DFT results

Calculations on diffusion of interstitial zinc in cubic Nb [Im3̄m] with DFT-r2SCAN yield a Bader charge of Zn (in the lowest state) of -0.98 e, a magnetic moment of Zn (in the lowest state) of 0 μB, a relaxation volume (in the lowest state) of 21.6 Å³ and a shortest Zn-Nb distance (in the lowest state) of 2.35 Å.
With r2SCAN on r2SCAN+rVV10 geometries, we obtain for a Zn atom (in C2H5Zn; bonded to C, and to 2 O of the surface) of the adsorbed product of the step O-H* + ZnEt2 → O-ZnEt* + C2H6 on hydroxyl-terminated bixbyite Y₂O₃(111) with 3.1 bridging OH groups per square nanometer (areal coverage of 0.52 per square nanometer) (remark: the product may have lower forms) a Bader charge of Zn (ground state) of 0.94 e, a Bader charge of Zn (with the core hole, counting its charge) of 1.48 e and an adsorbate's gain of Bader electrons with the core hole (which overstates the charge transfer) of 0.29.
With DFT-r2SCAN, we obtain for interstitial Zn in Ti3SiC2 [P63/mmc] a Bader charge of Zn of -0.67 e, a magnetic moment of Zn of 0 μB, a relaxation volume of 11.6 Å³, a shortest Zn-Si distance of 2.30 Å and a shortest Zn-Ti distance of 2.71 Å.
Calculations on Zn migration by the vacancy mechanism in Ni2Al3 [P-3m1] (on Ni's site, paired with a vacancy of Ni) with DFT-r2SCAN yield a Bader charge of Zn (at the transition state) of -1.58 e, a magnetic moment of Zn (at the transition state) of 0 μB, a relaxation volume (at the transition state) of 10.1 Å³, a shortest Zn-Al distance (at the transition state) of 2.46 Å and a shortest Zn-Ni distance (at the transition state) of 2.65 Å.
Calculations on vacancy-mediated migration of zinc in cubic CHf [Fm3̄m] (on the Hf sublattice, in a pair with one Hf vacancy) with DFT-r2SCAN yield a Bader charge of Zn (at the transition state) of 0.75 e, a magnetic moment of Zn (at the transition state) of 0 μB, a relaxation volume (at the transition state) of 6.2 Å³ and a shortest Zn-C distance (at the transition state) of 2.02 Å.
Calculations on a surface Zn atom (bonded to 4 O; 1.4 Å below the adsorbate-free surface's top heavy atom; one of 3 alike) beside intact adsorbed SiMe2(NMe2)2 on hydroxylated (0001) surface of wurtzite ZnO with 5.6 bridging OH groups per nm² (areal coverage of 0.92 per square nanometer) with r2SCAN on r2SCAN+rVV10 geometries (remark: the slab has an unscreened polarization field; a bond of the surface opens) yield a Bader charge of Zn (ground state) of 1.30 e and a Bader charge of Zn (with the core hole, counting its charge) of 1.88 e.
Calculations on Zn on Si's site in TiSi [Pnma] with DFT-r2SCAN yield a Bader charge of Zn of -0.95 e, a magnetic moment of Zn of 0 μB, a relaxation volume of 2.7 Å³, a shortest Zn-Si distance of 2.37 Å and a shortest Zn-Ti distance of 2.60 Å.
With r2SCAN on r2SCAN+rVV10 geometries, we obtain for a Zn atom (in C2H5Zn; bonded to C, and to 2 O of the surface) of the adsorbed product of the step O-H* + ZnEt2 → O-ZnEt* + C2H6 on Ge(100)(2×1) with 0.5 ML OH and 0.5 ML H paired on each dimer, with OH confined to one side of the row (areal coverage of 0.78 per square nanometer) (remark: the product may have lower forms) a Bader charge of Zn (ground state) of 1.01 e, a Bader charge of Zn (with the core hole, counting its charge) of 1.57 e and an adsorbate's gain of Bader electrons with the core hole (which overstates the charge transfer) of 0.24.